DFT results

crystal	space group	case	theory	remark	result
clean C54-TiSi₂(001)	-	HfCl4 adsorbed on a full inhibitor layer of pyridine (bound by pyridine → C5H4N* + H*; 3.8 per nm²), 1.57 nm² supercell	optB88-vdW//r²SCAN+rVV10	not checked against measurements; the slab has a lower form	molecular adsorption energy (negative if bound) -0.74 eV
amorphous SiO₂ with 4.1 OH/nm²	-	H2O adsorbed on a full inhibitor layer of (dimethylamino)trimethylsilane (bound by SiMe3(NMe2) + H* → SiC3H9* + C2H7N; 2.8 per nm²), 1.45 nm² supercell	transition-state theory on optB88-vdW//r²SCAN+rVV10	r2SCAN+rVV10 missed its lab check on layers' densities and losses; one patch of a glass that a learned potential made; the slab has a lower form	Arrhenius activation energy of molecular desorption (250 °C) 0.46 eV; log10 of the rate constant of molecular desorption in s⁻¹ (150 °C) 9.8; log10 of the rate constant of molecular desorption in s⁻¹ (250 °C) 10.9; log10 of the rate constant of molecular desorption in s⁻¹ (350 °C) 11.6; log10 of the rate constant of molecular desorption in s⁻¹ (450 °C) 12.1
wurtzite GaN with Sc on 37.5% of the cation sites	-	stress-free, one quasi-random Ga30Sc18N48 cell	DFT-r2SCAN	-	lattice constant a 3.320 Å; lattice constant c 5.211 Å
c-CH(SiH₃)CHCHCHCH on CoSi(100) with mixed Co/Si termination	-	-	detailed balance with unit sticking on rev-vdW-DF2	this method missed its lab check on binding energies; some starts fell apart, so it may be short-lived	log10 of the desorption rate constant in s⁻¹ (200 °C) -3.7; log10 of the desorption rate constant in s⁻¹ (300 °C) 0.2; log10 of the desorption rate constant in s⁻¹ (400 °C) 2.8
the reaction MoO2I2* + H* → MoO2I* + HI* on Mo(321)	-	-	rev-vdW-DF2	this method puts whole depositions too far uphill	reaction energy (each species adsorbed separately) 2.28 eV
ZnInGaO₄	R3m, #160	rhenium incorporated on the zinc sublattice	r²SCAN with HSE06 band edges	an unsure finite-size correction	zero phonon line (electron capture at charge +4) 2.11 eV; relaxation energy (electron capture at charge +4) 0.91 eV; mean phonon energy (electron capture at charge +4) 82 meV; lower bound on the Huang Rhys factor (electron capture at charge +4) 11.1; classical barrier to nonradiative capture (electron capture at charge +4) 0.40 eV; emission width at 300 K (electron capture at charge +4) 0.67 eV
amorphous Ta2O5 with 4.7 OH per nm²	-	reaction MoCl5 → MoCl4* + Cl* at a full inhibitor layer of (dimethylamino)trimethylsilane (bound by SiMe3(NMe2) + H* → SiC3H9* + C2H7N; 3.9 per nm²), 1.27 nm² cell, gas at 10 Pa	transition-state theory on r²SCAN+rVV10	not checked against measurements; from a constrained structure, not a true saddle; includes a rearrangement of the surface; one patch of a glass that a learned potential made; the slab has a lower form; with estimated vibrations	log10 of the prefactor of the reaction from the adsorbed state in s⁻¹ (400 °C) 12.8; log10 of the rate constant of the reaction from the adsorbed state in s⁻¹ (400 °C) -11.5
Ge(110) surface with all other sites capped by H	-	band of the bend of GeH bonded to three Ge (2 modes per cell) at the reacting site before the step PH3(g) → PH2* + H* (at two bonded surface atoms (bare Ge and bare Ge)), cell area 1.4 nm²	DFT-PBEsol	-	harmonic wavenumber (intensity-weighted mean) 545 cm-1
anatase TiO2	I41/amd	interstitial K	HSE06 + a hydrogenic model with r²SCAN's band mass	a lower state may be missing; the host's gap is unsure; this method missed its lab check	transition level above valence band (+1/0) 3.68 eV; transition level below conduction band (+1/0) 0.00 eV
elementary step acac* + N₂H₄* -> Hacac* + NH₂NH* on the Rh(211) surface	-	Hacac: acetylacetone (enol), acac: acetylacetonate	harmonic transition-state theory on optB88-vdW//rev-vdW-DF2	the same calculation in rev-vdW-DF2 missed its lab check on barriers; a lower minimum lies just before the saddle	log10 of the forward rate constant in s⁻¹ (200 °C, per site at unit coverages) 7.6; log10 of the forward rate constant in s⁻¹ (300 °C, per site at unit coverages) 8.2; log10 of the forward rate constant in s⁻¹ (400 °C, per site at unit coverages) 8.7
amorphous Al2O3 with 7.2 OH per nm²	-	MoF6 adsorbed on a full inhibitor layer of butylphosphonic acid (bound by BuPO3H2 + OH* → PC4H10O3* + H2O; 5.4 per nm²), 1.11 nm² cell	transition-state theory on optB88-vdW//r²SCAN+rVV10	not checked against measurements; one patch of a glass that a learned potential made; the reference layer relaxed to a lower form; the slab has a lower form; with estimated vibrations	log10 of the rate constant of molecular desorption in s⁻¹ (250 °C) 12.0; log10 of the rate constant of molecular desorption in s⁻¹ (400 °C) 12.7; log10 of the rate constant of molecular desorption in s⁻¹ (550 °C) 13.2
the third transition state in the aqueous cleavage of the Si-N bond of Si(NH2)3-NHBH2 (a cluster model of SiBN) by acid hydrolysis with H3O⁺	-	3 further explicit waters, etchant at 1 mol/L, associative path; at this point: Si-O forms and 2 H transfers	ωB97M-V/SMD//B3LYP-D4	-	Si-N Wiberg bond order (bond to the leaving group) 0.62; intrinsic atomic orbital charge on the central Si 1.72 e; intrinsic atomic orbital charge on the leaving N -0.92 e; Si-O Wiberg bond order (forming bond) 0.38
gas-phase dissociation GaMe2(vinyl) → GaMe(vinyl) + CH3	-	-	B2GP-PLYP-D3(BJ)//ωB97X-D3(BJ)	not checked against measurements	bond dissociation energy at 0 K 3.21 eV
amorphous HfO2 with 6.7 OH per nm²	-	reaction O-H* + MoO2Br2 → O-MoO2Br* + HBr, 1.19 nm² cell	rev-vdW-DF2//r²SCAN+rVV10	r2SCAN+rVV10 missed its lab check on barriers; one patch of a glass that a learned potential made	activation barrier (from the adsorbed state) 0.81 eV; transition-state energy (relative to the separated reactants) -0.75 eV
F⁻ attack on a SiH₃-GeH₃ cluster representing SiGe with Si–Ge bond rupture in aqueous medium	-	3 additional explicit H₂O, etchant at 1 mol L⁻¹, associative reaction path	PBE0-D3(BJ)/SMD//B3LYP-D4	this method missed its lab check	Gibbs energy of the reactant complex relative to the separated reactants (25 °C) 35.5 kJ/mol; Gibbs energy of the first transition state relative to the separated reactants (Si-F forms, 25 °C) 56.6 kJ/mol; Gibbs energy of the first intermediate relative to the separated reactants (adduct, 25 °C) 47.4 kJ/mol; Gibbs energy of the second intermediate relative to the separated reactants (with the bond broken and a new group on the center, 25 °C) 68.4 kJ/mol; Gibbs energy of the third intermediate relative to the separated reactants (with the bond broken and a new group on the center, 25 °C) 66.4 kJ/mol; Gibbs energy of the fourth transition state relative to the separated reactants (H transfer, 25 °C) 76.6 kJ/mol
Nb	Im-3m, #229	interstitial fluorine atom	PBEsol + defect scattering theory	-	residual resistivity in the dilute limit 4.97 μΩ cm per at.%
a shorted capacitor of wurtzite AlN (0001) between Mo(110) electrodes	-	8 cation planes thick, bcc Mo strained to fit the film, abrupt single-domain model, polarized from bottom to top, with one N moved from the film's outermost layer into the electrode at the top interface, one per 42 Å², neutral cell	r²SCAN+rVV10	not checked against measurements	distance from the emptied site to the nearest N (after relaxation) 2.97 Å; distance from the emptied site to the nearest Mo (after relaxation) 2.65 Å; distance from the emptied site to the nearest Al (after relaxation) 1.98 Å; distance from the moved N to the nearest Mo (after relaxation) 2.00 Å
gaseous dmae	-	name: 2-dimethylaminoethoxyl radical	binary-encounter-Bethe (BEB) theory on Hartree-Fock orbitals with an ωB97M-V threshold	not checked against measurements	electron-impact ionization rate coefficient (Maxwellian electrons, kT = 2 eV) 2.8e-16 m³/s; electron-impact ionization rate coefficient (Maxwellian electrons, kT = 3 eV) 2.1e-15 m³/s; electron-impact ionization rate coefficient (Maxwellian electrons, kT = 5 eV) 1.4e-14 m³/s; electron-impact ionization rate coefficient (Maxwellian electrons, kT = 10 eV) 8.2e-14 m³/s
cleavage of the GaH₂(NH₃)–H bond in gas-phase GaH₃(NH₃)	-	-	PBE0-D3(BJ)//ωB97X-D3(BJ)	not checked against measurements	bond dissociation energy at 0 K 3.41 eV
dimethylamine (DMA) on clean Ru(0001)	-	not dissociated, surface concentration 0.99E14 cm-2	rev-vdW-DF2	-	shortest bond from adsorbate N to surface Ru 2.24 Å
atomic H adsorbed on a free monolayer of MoS2	-	coverage 0.72 per nm²	RPBE-D3//r²SCAN+rVV10	not checked against measurements	adsorption energy (negative if bound) -0.69 eV; adsorption energy (against half a free H2 molecule) 1.60 eV
cubic BAs	F-43m	Al on B's site, neutral, 1e20 defects/cm³	r²SCAN + T-matrix and Boltzmann transport	this method missed its lab check	mean phonon-defect scattering rate (1.5 THz) 0.16 ns⁻¹; mean phonon-defect scattering rate (2 THz) 0.54 ns⁻¹; mean phonon-defect scattering rate (3 THz) 4.7 ns⁻¹; mean phonon-defect scattering rate (4 THz) 80 ns⁻¹; mean phonon-defect scattering rate (6 THz) 60 ns⁻¹; mean phonon-defect scattering rate (8 THz) 29 ns⁻¹
short-circuited metal-ferroelectric-metal capacitor of P4mm PbTiO₃(001) with RuO₂-terminated SrRuO₃(001) as the metal	-	9-cation-layer film, PbO termination, SrRuO₃ (cubic perovskite) strained to the film lattice, abrupt monodomain model	PBEsol with a finer k-mesh on r²SCAN+rVV10 geometries	the same calculation in HSE06 missed its lab check; the film is so thin that its interfaces distort its middle; a band edge may be pinned at the Fermi level	electron barrier (interface that the polarization points away from) 0.70 eV; electron barrier (interface that the polarization points toward) 0.15 eV; hole barrier (interface that the polarization points away from) 0.83 eV; hole barrier (interface that the polarization points toward) 1.39 eV
amorphous HfO2 on amorphous InGa3Zn2O8	-	Zn atom (bonded to 2 O at 1.91 to 1.98 Å and 1 In at 2.76 Å; 1.6 Å from the defect's centre; 3.3 Å into the amorphous InGa3Zn2O8 from the interface) at an O vacancy (charge 0; 2.5 Å into the amorphous InGa3Zn2O8 from the interface) in a stack	DFT-HSE06	one small model of the interface	intrinsic-atomic-orbital (IAO) charge of Zn (ground state) 1.32 e